DFT results

* Au, (001) biaxial strain, ε = +3%: DFT-PBE computed bandgap 0.00 eV; vs lab value: unstrained Au (Fm-3m): band gap 0 eV (a metal, no gap)